Compound; Case; Theory; Remark; Vacuum level with the adsorbate relative to that of the adsorbate-free surface [eV]
hydroxylated α-cristobalite SiO2(101) (single silanols, 4.9 OH/nm²); adsorbed product of the step O-H* + VOCl3 → O-VCl3(OH)*, 0.61 nm⁻² coverage; r²SCAN on r²SCAN+rVV10 geometries; the product may have lower forms; 0.37
bare β-Si3N4(0001); intact adsorbed H2O2, coverage 0.67 per nm²; r²SCAN on r²SCAN+rVV10 geometries; "the surface is metastable, as it has a lower form; at best metastable, as a reacted form is lower"; -0.17